Simulation summary

NiBrI (space group R3m) was studied in rev-vdW-DF2, where its heat of formation equals -0.50 eV atom⁻¹.
orthorhombic O₄SiSn (space group #65) was studied in PET-OMAD-S+D3(BJ) (machine-learned potential), where its V/N equals 9.8 A^3/atom.
Within r2SCAN, a sheet of Sb2SeTe2 (-0.8% biaxial strain in its plane) (remark: doubtful) is found to have a valence band maximum below the vacuum level of 4.93 eV.
tetragonal InNaO (space group #123) ((110)-plane biaxial strain: +2.25%) was studied in WC, where its DOS within ~0.2 eV of EF equals 0.224 states/eV per atom.